Computed values

Calculations on WCd2MgN4 (I-42m, #121) with DFT (PBEsol) yield a hole effective mass (harmonic mean over directions) of 2.699 m_e.
With DFT (PBEsol), we obtain for AlRbS2 (P42/m, #84) a hole effective mass (harmonic mean over directions) of 1.487 m_e, a GH of 4.93 GPa, a Hill-averaged Young's modulus of 12.67 GPa, a median optical transition energy of 7.070 eV and a total energy with respect to the Immm structure of 10.97 meV/atom.
Calculations on GaAlBe2Si2N6 (P1, #1) with DFT (r2SCAN) yield a hole effective mass (harmonic mean over directions) of 0.847 m_e.
With DFT (PBEsol), we obtain for Ga5N2P2As (Imm2, #44) (+2% uniaxial strain along [010], other dimensions held) (remark: doubtful) a hole effective mass (harmonic mean over directions) of 0.115 m_e.